First-principles data

At the PBEsol level, Pb2CdSSe2 (I4mm) shows a V/N of 25.5 Å³ per atom.

According to MACE-MPA-0 (machine-learned potential), AlRh₃Gd₂ (R3̄m) has a V/N of 18.4 Å³ per atom.

According to PBE+U, W₂Eu₅B₆ (R3̄m) has a V/N of 19.6 Å³ per atom.

At the CHGNet 0.3.0 (machine-learned potential) level, LaAlF6 (Fm-3m) (-1% uniaxial strain along [110]) shows a V/N of 17.9 Å³ per atom.